crystal, system, theory, remark, result
La2Si2O7 (amorphous), "reaction La-O + NH3 → La-NH2 + H-O of one molecule with one La-O bond, average of 3 typical bonds", rev-vdW-DF2 on r2SCAN+rVV10 geometries, "barely checked against measurements; a learned potential made the glass; probably about 0.2 eV too low, to judge by coupled cluster on molecules; the search is unsure in glasses with a metal; at some sites the attacked bond doesn't fully break; a higher saddle may lie on the way; at some sites it includes a lasting rearrangement of the glass; at some sites a higher saddle may lie on the way", transition-state energy (relative to the free gas and the empty glass) 1.68 eV
hydroxylated m-HfO2(-111) surface with 2.3 nm⁻² terminal and 2.3 nm⁻² bridging OH, "reaction O-H* + GeF4 → O-GeF3* + HF (first ligand exchange), A_cell = 1.31 nm²", RPBE//r2SCAN+rVV10, r2SCAN+rVV10 missed its lab check on barriers, transition-state energy (relative to the separated reactants) -0.26 eV; reverse barrier (from the adsorbed products) 0.57 eV
H-terminated Si(100)-(2×1) with one H per dimer atom, "reaction Si-H* + Mn(EtCp)2 → Si-Mn(EtCp)* + EtCpH (ligand exchange on a hydrogen-ended surface), in-plane supercell area 1.18 nm²", RPBE//r2SCAN+rVV10, not checked against measurements; a higher saddle may lie on the way; a spin crossing wasn't calculated; its electronic state is in doubt; the gas's spin state is unsure; the path was followed in a higher electronic state; the saddle covers only a later part of the step, transition-state energy (relative to the separated reactants) 1.55 eV
borophosphosilicate glass (BPSG) with 3 B and 2 P atoms per 14 Si atoms (Si28B6P4O75 cell), "reaction B-O + HBr → B-Br + H-O of one molecule with one B-O bond, local environment of one typical 1.38 Å bond: 3 O around the attacked B, 1 B and 1 P around the departing O, with a 142° bond angle at the latter", r2SCAN on r2SCAN+rVV10 geometries, "barely checked against measurements; the glass is a bond-switching model; probably about 0.2 eV too low, to judge by coupled cluster on molecules; a higher saddle may lie on the way", transition-state energy (relative to the free gas and the empty glass) 1.87 eV; activation barrier (from the molecule's lowest state beside the bond) 1.57 eV
HfSiO4 (amorphous), "reaction Hf-O + H2S → Hf-SH + H-O of one molecule with one Hf-O bond, one representative bond, d(Hf–O) = 2.06 Å, forming ∠Hf–O–Hf = 111° and 115°, attacked Hf bound to 6 O, leaving O to 3 Hf", rev-vdW-DF2 on r2SCAN+rVV10 geometries, "barely checked against measurements; a learned potential made the glass; other bonds change too; probably about 0.2 eV too low, to judge by coupled cluster on molecules; the search is unsure in glasses with a metal; the attacked bond doesn't fully break", transition-state energy (relative to the free gas and the empty glass) 1.61 eV; activation barrier (from the molecule's lowest state beside the bond) 0.67 eV
Zn2SiO4 (amorphous), "reaction Si-O + NH3 → Si-NH2 + H-O of one molecule with one Si-O bond, at one 1.6 Å bond between the attacked Si (bonded to 4 O) and the leaving O (bonded to 1 Si and 1 Zn, bond angle 109°), selected for its low transition state", r2SCAN+rVV10, "barely checked against measurements; a learned potential made the glass; other bonds change too; probably about 0.2 eV too low, to judge by coupled cluster on molecules; the search is unsure in glasses with a metal; leaves out any barrier to the bond's final parting; includes a lasting rearrangement of the glass", transition-state energy (relative to the free gas and the empty glass) 0.23 eV
amorphous sp²-bonded BN, "reaction B-N + H2S → B-SH + H-N of one molecule with one B-N bond, at one 1.41 Å bond picked for a low transition state, with the attacked B bonded to 3 N, and the leaving N to 3 B at angles of 112° and 123° to the bond", PBE0-D3(BJ) on r2SCAN+rVV10 geometries, "barely checked against measurements; the glass is a bond-switching model; other bonds change too; probably about 0.2 eV too low, to judge by coupled cluster on molecules; the highest of 2 saddles; the attacked bond doesn't fully break", transition-state energy (relative to the free gas and the empty glass) 0.16 eV; activation barrier (from the molecule's lowest state beside the bond) 0.66 eV
amorphous Ta3N5, "reaction Ta-N + NH3 → Ta-NH2 + H-N of one molecule with one Ta-N bond, at one 2.2 Å bond picked for a low transition state and for a low product, with the attacked Ta bonded to 6 N, and the leaving N to 3 Ta at angles of 94° and 172° to the bond", rev-vdW-DF2 on r2SCAN+rVV10 geometries, "barely checked against measurements; a learned potential made the glass; other bonds change too; probably about 0.2 eV too low, to judge by coupled cluster on molecules; the search is unsure in glasses with a metal; the attacked bond doesn't fully break", transition-state energy (relative to the free gas and the empty glass) 0.77 eV
amorphous Si3N4 substrate covered with NH2 at 4.3 per nm² and NH at 4.3 per nm², "etch step (*N)2(*NH)SiF + HF(g) + HF(g) → (*N)2SiF2 + *NH2 + HF(g) (HF breaking the Si-N back bond (to *NH), with a second HF as the proton's relay), at the Si atom initially bonded to one F (1.61 Å) and three N (1.70, 1.78, 1.82 Å), 1.70 Å bond cleaved, 1.16 nm² surface cell", HSE06-D3(BJ)//r2SCAN+rVV10, "r2SCAN+rVV10 missed its lab check on barriers; a higher saddle may lie on the way; its edge-sharing tetrahedra may be unusually reactive; one patch of a glass that a learned potential made; one site of one small amorphous model; the path runs on past a lower adduct; the saddle covers only a later part of the step; the surface is metastable, as it has a lower form", transition-state energy (relative to the separated reactants) 0.78 eV
α-cristobalite SiO2(101) surface with a single-silanol density of 4.9 nm⁻², "reaction O-AlMeCl* + OH → O-AlCl(OH)* + Me (ligand's substitution by a radical; following O-H* + AlMe2Cl → O-AlMeCl* + CH4; the grafted Al is bonded to one O and one OH of the surface), in-plane supercell area 1.63 nm²", ωB97M-V//r2SCAN+rVV10, not checked against measurements; a barrierless path may exist; the saddle may be that of another motion, transition-state energy (relative to the separated reactants) -1.23 eV; reverse barrier (from the adsorbed products) 0.76 eV
Si-rich a-SiN:H with 13 at.% H (Si52N56H16 model), "reaction Si-H + HCl → Si-Cl + H2 of one molecule with one Si-H bond, representative 1.49 Å bond, attacked Si with 1 H, 1 N and 2 Si neighbours, leaving H with 1 Si neighbours", r2SCAN+rVV10, "barely checked against measurements; the glass is a bond-switching model; probably about 0.2 eV too low, to judge by coupled cluster on molecules", transition-state energy (relative to the free gas and the empty glass) 1.36 eV; activation barrier (from the molecule's lowest state beside the bond) 1.46 eV
amorphous SiOₓ with x = 1.75 (modelled as Si40O70), "reaction Si-O + HBr → Si-Br + H-O of one molecule with one Si-O bond, mean over 3 typical bonds", PBE0-D3(BJ) on r2SCAN+rVV10 geometries, "barely checked against measurements; the glass is a bond-switching model; probably about 0.2 eV too low, to judge by coupled cluster on molecules; at some sites the attacked bond doesn't fully break; at some sites a higher saddle may lie on the way", transition-state energy (relative to the free gas and the empty glass) 1.58 eV; activation barrier (from the molecule's lowest state beside the bond) 1.42 eV